First-principles data

According to r2SCAN, a (100)-oriented surface of Cu<sub>2</sub>NiO<sub>3</sub> [Pmmn] (slab: large) has a r²SCAN ΔE<sub>ads</sub>(H) of -0.861 eV. At the r2SCAN level, Y<sub>4</sub>Mg<sub>3</sub>Pt<sub>2</sub> [P2/m] shows a r²SCAN ΔE<sub>ads</sub>(H) of -0.96 eV and a ΔE<sub>ads</sub>(CH<sub>3</sub>) at the r²SCAN level of -0.16 eV.